DFT-HSE06 predicts that La11Nb4O28Tl [Pm, monoclinic] has a computed band-gap energy of 3.44 eV. r2SCAN+rVV10 predicts that HfLa4Pd2Te8 [I-4, tetragonal] has a shear modulus G of 25 GPa and an elastic modulus of 66 GPa. DFT-r2SCAN predicts that Al4Be2Ga2O11 [C2/c, monoclinic] has a formation energy of -2.85 eV per atom. DFT-r2SCAN gives H at an interstitial site (H_i) in hexagonal Laves phase CaMg2 a H binding energy (one added atom) of 0.27 eV, an effective volume of one added hydrogen atom of 0.3 Å^3 and a M_tot(host cell + one H atom) − M_tot(host cell) of 0.00 Bohr magnetons. DFT-r2SCAN gives Ru2Sm2Sn [C2/c, monoclinic] a bulk modulus K of 102 GPa. DFT-r2SCAN predicts that AsHf4N4Te [Pmmm, orthorhombic] has a bulk modulus K of 121 GPa. HSE06+D3 predicts that HN71W4 [P1, triclinic] has a computed band-gap energy of 2.62 eV. r2SCAN+rVV10 predicts that ordered ZnSn0.5Si0.5N2 [Pna21, orthorhombic] has a formation energy of -0.55 eV per atom. DFT-r2SCAN gives B8Hf5In2 [P-6m2, hexagonal] a theoretical density of 10.73 g/cm³, a cohesive energy Ec of 6.62 eV per atom and a DOS at EF of 0.302 per eV per atom. DFT-r2SCAN gives Cs2S2Te2Zn3 [Ima2, orthorhombic] a theoretical density of 4.65 g/cm³, an E_compound − E_competing phases of 50 meV/atom and a cohesive energy Ec of 2.79 eV per atom. DFT-r2SCAN predicts that MgGa2SnN4 [I-42m] has a total magnetic moment per atom of 0.00 Bohr magnetons per atom. DFT-r2SCAN gives KPt63 [Fm-3m, cubic] a theoretical density of 20.78 g/cm³, an E_compound − E_competing phases of 52 meV/atom, a cohesive energy Ec of 5.57 eV per atom and a DOS at EF of 1.65 per eV per atom. DFT-r2SCAN gives C2NScZr2 [Immm, orthorhombic] a shear modulus G of 167 GPa and an elastic modulus of 400 GPa. DD-RSH-CAM predicts that MgO [P63/mmc] has a computed band-gap energy of 8.26 eV. In the lab, MgO (Fm-3m) shows a band gap of 7.7 eV (direct, optical). DFT-HSE06 predicts that O8W3Zn2 [P63mc, hexagonal] has a computed band-gap energy of 3.00 eV. HSE06+D3 gives S5SeW3 [Cmc21, orthorhombic] a formation energy of -0.86 eV per atom. DFT-r2SCAN gives a neutral Mg vacancy (Vac_Mg) in Mg11O21V10 [Cm, monoclinic] a change in net magnetic moment per vacancy of 1.3 Bohr magnetons. an optimally tuned hybrid (PBE-based, with a spin-orbit correction) gives ordered CuIn0.4Al0.6O2 [C2/m, monoclinic] a computed difference between the minimum direct gap and the fundamental gap with the optimally tuned hybrid functional of 0.02 eV. DFT-r2SCAN predicts that Co2Ni4Pt3 [C2/m, monoclinic] has a maximum on-site magnetic moment of 2.10 Bohr magnetons, a net magnetization of 0.88 T, a magnitude of the spin polarisation P at the Fermi energy of 65 % and an energetic preference for ferromagnetism over the lowest-lying alternative ordering of 41 meV per magnetic atom. DFT-r2SCAN predicts that a neutral Pt vacancy (V_Pt) in In3Pt2 [P-3m1, trigonal] (Pt-rich) has an energy of formation of 0.21 eV. DFT-r2SCAN predicts that LuNbO6Yb2 [P21/c, monoclinic] has a formation energy of -3.40 eV per atom. DFT-r2SCAN predicts that ordered In0.5Ga0.5As0.5P0.5 [R3m, rhombohedral] has a theoretical density of 4.97 g/cm³, an E_compound − E_competing phases of 44 meV/atom and a cohesive energy Ec of 3.29 eV per atom. DFT (LDA) gives Cd2Hf2N [P-3m1, trigonal] a shear modulus G of 72 GPa and an elastic modulus of 183 GPa. DFT-r2SCAN predicts that AsO5Ta [Pnma, orthorhombic] has a volume per atom of 15.4 Å³ per atom. r2SCAN+rVV10 predicts that CsNSe2W [Pbcm, orthorhombic] has a formation energy of -0.81 eV per atom. r2SCAN+rVV10 predicts that CsGa2In2Pt3 [P4mm, tetragonal] has a formation energy of -0.41 eV per atom. r2SCAN+rVV10 gives Hg12S14Sr3Te [C2, monoclinic] a shear modulus G of 15 GPa and an elastic modulus of 37 GPa. DFT-r2SCAN gives Ga2Ni [Im-3m, cubic] a bulk modulus K of 122 GPa. r2SCAN+U predicts that CoMg4O48P16V3 [P-1, triclinic] has an interband spacing to the next-higher band at the electron band edge of 1.05 eV, a smallest vertical gap to the next band up among states near the conduction band edge of 1.05 eV, an absolute CBM offset between spin channels of 1.64 eV, a smallest principal effective mass of holes of 6.60 m_e, a separation ΔE between the top valence band and the next lower band at the hole band edge of 0.09 eV and a closest approach in energy of the top valence band to the next lower band around the VBM of 0.00 eV. DFT-r2SCAN predicts that CN2Re7 [P-6m2, hexagonal] (rich: C) has a surface energy γ of the lowest-energy face in its most stable termination at the carbon-rich limit of 1.32 J/m^2 and an electron work function for the energetically most favorable surface orientation and termination in the carbon-rich limit of 6.77 eV. DFT-r2SCAN predicts that C5Hf3Ta2 [Immm, orthorhombic] has a volume per atom of 11.9 Å³ per atom. DFT-r2SCAN predicts that a Fe5Nb4Ni2Si(100) slab [C2/m, monoclinic] has an electron work function of 4.29 eV.